Crystal  Case  Theory  Remark  Hf-C distance at the transition state (a bond that the reaction breaks) [Å]  Lower bound on the transition state's imaginary frequency [cm-1]  Zero-point correction to the transition-state energy (relative to the separated reactants) [eV]
Ru(0001), with a quarter layer of O in hcp hollows (2×2)  reaction Hf(MeCp)2Me(OMe) → Hf(MeCp)2(OMe)* + Me* (Hf(MeCp)2Me(OMe) = methoxo(methyl)bis(methylcyclopentadienyl)hafnium), 1.01 nm² cell  r2SCAN+rVV10  crowded by its periodic images  2.65  486  -0.03